| Formula | Symmetry | Case | Method | Remark | Surface energy [J/m²] |
|---|---|---|---|---|---|
| MgCuAs | P63mc | (10-10) surface, 10.6 Å film | vdW-DF | doubtful: it includes the strain energy of another functional's geometry | 0.94 |